Calculated properties

At the DFT (PBEsol) level, Au1 Cu1 Ni2 Sn8 in I4/mmm, no. 139 shows a formation energy of -0.14 eV per atom.

At the MS-PBEl level, Ag1 Cu1 Hf2 in P4mm, no. 99 shows a formation energy of -0.16 eV per atom.

According to r2SCAN-L, Sc2BiAs in R-3m has a formation energy of -1.10 eV per atom.

According to MS-B86bl, C1 Si9 in Imm2, no. 44 (remark: doubtful: it includes the strain energy of another functional's geometry) has a formation energy of 0.12 eV per atom.

At the optB88-vdW level, cesium calcium chloride in P4/mbm, no. 127 (remark: doubtful: it includes the strain energy of another functional's geometry) shows a formation energy of -2.62 eV per atom.

At the vdW-DF-cx level, Cd1 F6 Pb1 in R3̄, no. 148 (remark: doubtful: it includes the strain energy of another functional's geometry) shows a formation energy of -2.03 eV per atom.

At the DFT (PBEsol) level, La1 Na1 O1 S1 in P4/nmm, no. 129 shows a formation energy of -2.34 eV per atom.

According to HSE06 hybrid DFT, Al1 C2 Mg1 V4 in P6̄m2, no. 187 has a formation energy of -0.49 eV per atom.

At the PET-OMAD-S (machine-learned potential) level, ordered Mg₀.₂₅Zn₀.₇₅S₀.₇₅Se₀.₂₅ in Cm, no. 8 shows a formation energy of -0.92 eV per atom.

According to PET-OMAD-S (machine-learned potential), Ga4N2AsSb in Pmm2 has a formation energy of -0.05 eV per atom.

At the SevenNet-l3i5 (machine-learned potential) level, Fe2 Mo1 N1 Sc1 in P4/mmm, no. 123 (remark: not the ground state) shows a formation energy of -0.17 eV per atom.

According to PET-OMAD-S (machine-learned potential), ordered CsYMg₀.₅Zn₀.₅Se₃ in Amm2, no. 38 has a formation energy of -1.51 eV per atom.

According to rVV10, VSnS3Se in P3m1 has a formation energy of -0.60 eV per atom.

At the RPA@r2SCAN level, Ni1 Ti2 Zr1 in P4/mmm, no. 123 shows a formation energy of -0.14 eV per atom.

According to r2SCAN+rVV10, SrAg4 in I4/mmm has a formation energy of -0.10 eV per atom.

At the DFT-LDA level, Pb3CdSeTe3 in Amm2 shows a formation energy of -0.35 eV per atom.

According to DFT-LDA, ordered AuGaS₁.₅Se₀.₅ in R3m, no. 160 (remark: doubtful: it includes the strain energy of another functional's geometry) has a formation energy of -0.10 eV per atom.

At the rVV10 level, Zr2S2SeTe in P3m1 shows a formation energy of -1.38 eV per atom.

At the rVV10 level, Au3 V1 Y2 in R3̄m, no. 166 (remark: doubtful: it includes the strain energy of another functional's geometry) shows a formation energy of -0.37 eV per atom.

According to HSE06 hybrid DFT, BaAg2SnS3Se in P1 has a formation energy of -0.89 eV per atom.

At the r2SCAN+SOC level, Cu1 Hf2 Rh1 in P4/mmm, no. 123 shows a formation energy of -0.50 eV per atom.

At the r2SCAN+SOC level, Cu3 Zn1 in P4/mmm, no. 123 shows a formation energy of -0.05 eV per atom. When Cu3 Zn1 (phase not stated) is measured, the formation enthalpy is -30.1 kJ/mol (298 K).

At the MACE-MPA-0 (machine-learned potential) level, Ag3 Al1 Sn2 Sr6 in C2, no. 5 shows a formation energy of -0.39 eV per atom.

According to MACE-MPA-0 (machine-learned potential), ordered Cd₀.₈Hg₀.₂O in I4/m, no. 87 has a formation energy of -0.97 eV per atom.

At the PET-OMat-S (machine-learned potential) level, Sc1 Sr1 Te3 in C2/m, no. 12 shows a formation energy of -1.22 eV per atom.

According to PET-OMat-S (machine-learned potential), MgSmZn in P-62m has a formation energy of -0.27 eV per atom.

At the r2SCAN meta-GGA level, PtCu2 in Fm-3m shows a formation energy of 0.26 eV per atom.

At the DFT-LDA level, Cr1 Rb1 S2 in R3m, no. 160 shows a formation energy of -1.14 eV per atom.

At the r2SCAN meta-GGA level, InAlS2 in Ima2 shows a formation energy of -0.96 eV per atom.

According to OFR2, Ni7Hg in Fm-3m has a formation energy of 0.17 eV per atom.

According to HSE06 hybrid DFT, FrPtH2 in Cmcm has a formation energy of -0.35 eV per atom.

According to PET-OMAD-S (machine-learned potential), B1 C3 Zr3 in P4/mmm, no. 123 has a formation energy of -0.82 eV per atom.